Calculated properties

| crystal | symmetry | method | result |
|---|---|---|---|
| LaSn2Bi3 | Pmc21 | r²SCAN+rVV10 | number of electrons in occupied 5d states per La atom 2.2; occupied La 5d band centre relative to E_F -2.30 eV; number of electrons in occupied 4f states per La atom 0.2; occupied La 4f band centre relative to E_F -1.30 eV; number of electrons in occupied 5s states per Sn atom 1.6; occupied Sn 5s band centre relative to E_F -6.99 eV |
| rhombohedral Ca₄Pd₃ | R3̄m, no. 166 | r2SCAN meta-GGA | number of electrons in occupied 4d states per Pd atom 9.7; occupied Pd 4d band centre relative to E_F -2.90 eV |
| CsNaSnF6 | P312 | r2SCAN meta-GGA | number of electrons in occupied 5p states per Cs atom 6.0; occupied Cs 5p band center relative to the valence band maximum -3.53 eV; number of electrons in occupied 5s states per Sn atom 0.5; occupied Sn 5s band center relative to the valence band maximum -4.79 eV; number of electrons in occupied 5p states per Sn atom 0.7; occupied Sn 5p band center relative to the valence band maximum -2.36 eV |
| hexagonal CaCo₆Sb₄ | P6̄m2, no. 187 | r2SCAN meta-GGA | number of electrons in occupied 3d states per Co atom 8.0; occupied Co 3d band centre relative to E_F -2.00 eV; number of electrons in occupied 5s states per Sb atom 1.6; occupied Sb 5s band centre relative to E_F -10.42 eV; number of electrons in occupied 5p states per Sb atom 3.8; occupied Sb 5p band centre relative to E_F -4.15 eV |
| La2Rh4BiAs3 | P-4m2 | r2SCAN meta-GGA | number of electrons in occupied 4p states per As atom 3.4; occupied As 4p band centre relative to E_F -4.19 eV |
| monoclinic AgZrSi₂O₇ | C2, no. 5 | r2SCAN meta-GGA | number of electrons in occupied 4d states per Ag atom 9.4; occupied Ag 4d band center relative to the valence band maximum -2.42 eV; number of electrons in occupied 4d states per Zr atom 1.7; occupied Zr 4d band center relative to the valence band maximum -3.73 eV; number of electrons in occupied 3p states per Si atom 0.9; occupied Si 3p band center relative to the valence band maximum -4.45 eV |
| orthorhombic SrCo₂GeN | Cmcm, no. 63 | r2SCAN meta-GGA | number of electrons in occupied 3d states per Co atom 7.7; occupied Co 3d band centre relative to E_F -2.32 eV; number of electrons in occupied 4s states per Ge atom 1.5; occupied Ge 4s band centre relative to E_F -9.15 eV; number of electrons in occupied 4p states per Ge atom 3.3; occupied Ge 4p band centre relative to E_F -3.15 eV |
| Ca2YIrO6 | P21/c | r2SCAN meta-GGA | number of electrons in occupied 4d states per Y atom 1.3; occupied Y 4d band centre relative to E_F -4.10 eV; number of electrons in occupied 5d states per Ir atom 6.3; occupied Ir 5d band centre relative to E_F -4.67 eV; number of electrons in occupied 2p states per O atom 5.0; occupied O 2p band centre relative to E_F -3.67 eV |
| tetragonal Sr₂Ni₃IrGe₄ | P4̄m2, no. 115 | r2SCAN meta-GGA | number of electrons in occupied 3d states per Ni atom 8.9; occupied Ni 3d band centre relative to E_F -1.95 eV; number of electrons in occupied 5d states per Ir atom 8.2; occupied Ir 5d band centre relative to E_F -3.12 eV; number of electrons in occupied 4s states per Ge atom 1.5; occupied Ge 4s band centre relative to E_F -8.90 eV |
| orthorhombic ScHf₂Ni₄Ge₄ | Immm, no. 71 | r2SCAN meta-GGA | number of electrons in occupied 4s states per Ge atom 1.4; occupied Ge 4s band centre relative to E_F -9.56 eV; number of electrons in occupied 4p states per Ge atom 3.2; occupied Ge 4p band centre relative to E_F -3.72 eV |
| Ta3Mn8In | P3m1 | r2SCAN meta-GGA | number of electrons in occupied 5d states per Ta atom 4.1; occupied Ta 5d band centre relative to E_F -2.24 eV; number of electrons in occupied 3d states per Mn atom 5.8; occupied Mn 3d band centre relative to E_F -2.61 eV; number of electrons in occupied 5s states per In atom 1.2; occupied In 5s band centre relative to E_F -6.91 eV |
| rhombohedral RbIrCl₆ | R3̄m, no. 166 | r²SCAN+rVV10 | number of electrons in occupied 4p states per Rb atom 6.0; occupied Rb 4p band center relative to the valence band maximum -9.02 eV; number of electrons in occupied 5d states per Ir atom 6.9; occupied Ir 5d band center relative to the valence band maximum -3.76 eV; number of electrons in occupied 3p states per Cl atom 5.3; occupied Cl 3p band center relative to the valence band maximum -2.15 eV |
| tetragonal Tl₂BeSiTe₄ | I4̄2m, no. 121 | r²SCAN+rVV10 | number of electrons in occupied 6s states per Tl atom 1.8; occupied Tl 6s band center relative to the valence band maximum -4.85 eV; number of electrons in occupied 6p states per Tl atom 1.2; number of electrons in occupied 3p states per Si atom 2.4; number of electrons in occupied 5s states per Te atom 1.7; occupied Te 5s band center relative to the valence band maximum -10.63 eV |
| Na9FeMo6O24 | R-3 | r²SCAN+U | number of electrons in occupied 3d states per Fe atom 5.6; occupied Fe 3d band center relative to the valence band maximum -5.49 eV; number of electrons in occupied 4d states per Mo atom 3.4; occupied Mo 4d band center relative to the valence band maximum -3.56 eV; number of electrons in occupied 2p states per O atom 4.9; occupied O 2p band center relative to the valence band maximum -1.91 eV |
| alpha-zirconium phosphate (Zr(HPO₄)₂·H₂O) | - | r²SCAN+rVV10 | number of electrons in occupied 2p states per O atom 5.0; occupied O 2p band center relative to the valence band maximum -2.71 eV |
| L12 YbAl₃ | - | r2SCAN meta-GGA | number of electrons in occupied 5d states per Yb atom 2.7; occupied Yb 5d band centre relative to E_F -2.82 eV; number of electrons in occupied 4f states per Yb atom 13.6; occupied Yb 4f band centre relative to E_F -0.44 eV; number of electrons in occupied 3p states per Al atom 1.9; occupied Al 3p band centre relative to E_F -2.99 eV |
| Sc4SnTe4 | C2/m | r²SCAN+rVV10 | number of electrons in occupied 5s states per Te atom 1.8; occupied Te 5s band centre relative to E_F -11.51 eV; number of electrons in occupied 5p states per Te atom 4.6; occupied Te 5p band centre relative to E_F -3.10 eV |
| Ba4PdGa4 | P42/nmc | r2SCAN meta-GGA | number of electrons in occupied 4p states per Ga atom 2.7; occupied Ga 4p band center relative to the valence band maximum -1.71 eV |
| monoclinic Lu₂Si₂O₇ | P2₁/c, no. 14 | r2SCAN meta-GGA | number of electrons in occupied 5d states per Lu atom 1.1; occupied Lu 5d band center relative to the valence band maximum -2.87 eV; number of electrons in occupied 4f states per Lu atom 14; occupied Lu 4f band center relative to the valence band maximum -1.46 eV; number of electrons in occupied 3p states per Si atom 0.9; occupied Si 3p band center relative to the valence band maximum -4.09 eV |
| tetragonal La₅Ru₂Sb | I4/mcm, no. 140 | r2SCAN meta-GGA | number of electrons in occupied 5d states per La atom 2.1; occupied La 5d band centre relative to E_F -1.95 eV; number of electrons in occupied 4f states per La atom 0.2; occupied La 4f band centre relative to E_F -1.52 eV; number of electrons in occupied 4d states per Ru atom 7.4; occupied Ru 4d band centre relative to E_F -1.93 eV |
| monoclinic KAlP | C2/m, no. 12 | r2SCAN meta-GGA | number of electrons in occupied 3p states per K atom 6.0; occupied K 3p band center relative to the valence band maximum -15.36 eV; number of electrons in occupied 3p states per Al atom 1.9; number of electrons in occupied 3p states per P atom 4.2; occupied P 3p band center relative to the valence band maximum -2.96 eV |
| orthorhombic MnTeO₃ | Pnma, no. 62 | r²SCAN+U | number of electrons in occupied 3d states per Mn atom 5.2; occupied Mn 3d band center relative to the valence band maximum -2.49 eV; number of electrons in occupied 5s states per Te atom 1.4; occupied Te 5s band center relative to the valence band maximum -8.54 eV; number of electrons in occupied 5p states per Te atom 1.9; occupied Te 5p band center relative to the valence band maximum -4.99 eV |
| Mg3RhAg2In3 | P-62m | r2SCAN meta-GGA | number of electrons in occupied 4d states per Rh atom 8.6; occupied Rh 4d band centre relative to E_F -2.28 eV; number of electrons in occupied 4d states per Ag atom 9.8; occupied Ag 4d band centre relative to E_F -5.44 eV; number of electrons in occupied 5s states per In atom 1.4; occupied In 5s band centre relative to E_F -5.89 eV |
| Ca5Pd6In | Immm | r2SCAN meta-GGA | number of electrons in occupied 4d states per Pd atom 9.6; occupied Pd 4d band centre relative to E_F -2.83 eV; number of electrons in occupied 5s states per In atom 1.3; occupied In 5s band centre relative to E_F -5.98 eV; number of electrons in occupied 5p states per In atom 2.4; occupied In 5p band centre relative to E_F -2.84 eV |
| orthorhombic La₂(SeO₃)₃ | Pnma, no. 62 | r2SCAN meta-GGA | number of electrons in occupied 2p states per O atom 4.8; occupied O 2p band center relative to the valence band maximum -2.59 eV |
| triclinic Gd₆IrCl₁₀ | P1̄, no. 2 | r²SCAN+rVV10 | number of electrons in occupied 5d states per Gd atom 1.7; occupied Gd 5d band center relative to the valence band maximum -3.61 eV; number of electrons in occupied 4f states per Gd atom 7.1; occupied Gd 4f band center relative to the valence band maximum -6.17 eV; number of electrons in occupied 5d states per Ir atom 7.7; occupied Ir 5d band center relative to the valence band maximum -3.20 eV |
| tetragonal ordered Ta₀.₈Nb₀.₂Mo | P4/mmm, no. 123 | r2SCAN meta-GGA | number of electrons in occupied 5d states per Ta atom 3.9; occupied Ta 5d band centre relative to E_F -2.06 eV; number of electrons in occupied 4d states per Nb atom 4.2; occupied Nb 4d band centre relative to E_F -2.04 eV; number of electrons in occupied 4d states per Mo atom 5.3; occupied Mo 4d band centre relative to E_F -1.98 eV |
| tetragonal Ba₂ScMoO₆ | I4/mmm, no. 139 | r²SCAN+U | number of electrons in occupied 2p states per O atom 5.0; occupied O 2p band center relative to the valence band maximum -3.45 eV |
| cubic Ca₆Ge₂NF | Fm3̄m, no. 225 | r2SCAN meta-GGA | number of electrons in occupied 4s states per Ge atom 1.7; occupied Ge 4s band center relative to the valence band maximum -7.62 eV; number of electrons in occupied 4p states per Ge atom 4.4; occupied Ge 4p band center relative to the valence band maximum -1.41 eV; number of electrons in occupied 2p states per N atom 4.9; occupied N 2p band center relative to the valence band maximum -3.01 eV |
| La3Au9In2 | Immm | r2SCAN meta-GGA | number of electrons in occupied 5s states per In atom 1.3; occupied In 5s band centre relative to E_F -5.80 eV; number of electrons in occupied 5p states per In atom 2.3; occupied In 5p band centre relative to E_F -3.39 eV |
| monoclinic Na₂SbB₃O₈ | P2₁/c, no. 14 | r2SCAN meta-GGA | number of electrons in occupied 2p states per O atom 5.0; occupied O 2p band center relative to the valence band maximum -2.69 eV |
| orthorhombic NaIn(TeO₃)₂ | Pbca, no. 61 | r2SCAN meta-GGA | number of electrons in occupied 5s states per In atom 0.5; occupied In 5s band center relative to the valence band maximum -5.43 eV; number of electrons in occupied 5p states per In atom 0.7; occupied In 5p band center relative to the valence band maximum -3.88 eV; number of electrons in occupied 5s states per Te atom 1.3; occupied Te 5s band center relative to the valence band maximum -7.98 eV |